Task: estimate the hybrid DFT (HSE06) result for a (100)-oriented ordered Cd0.2Zn0.8O surface [No. 82] (film thickness 3.7 Å).
Answer: calculated band gap 2.64 eV

Task: estimate the PBEsol+DMFT result for AlCr3Zn2Se8 [No. 166].
Answer: largest lasting moment of a d shell in the paramagnet 3.242 μB and largest instantaneous moment of a d shell 3.438 μB

Q: What does MS-PBEl give for Ag2Au2Mg3 [No. 12]?
A: The density of states within about 0.4 eV of the Fermi level is 0.266 states/eV per atom.

Task: estimate the MACE-MPA-0+D3(BJ) (machine-learned potential) result for ZrTeS4 [No. 10].
Answer: volume 23.6 Å³/atom

Task: estimate the GAM result for a (101)-oriented ZnPt5Ta4 surface [No. 123] (film thickness 11.1 Å) (remark: doubtful: it includes the strain energy of another functional's geometry).
Answer: surface energy 2.65 J/m2

Task: estimate the hybrid DFT (HSE06) result for Zn2AgBO4 [No. 23].
Answer: calculated band gap 2.14 eV

Q: What does DFT (PBEsol) give for a (001)-oriented Sn2Au2CuAg surface [No. 71] (film thickness 6.8 Å) (remark: doubtful)?
A: The work function is 4.42 eV.

Q: What does HSE06+D3 give for a sheet of ScBiTe3 [R3m] (2 layers) (remark: doubtful)?
A: The ionization potential is 6.34 eV.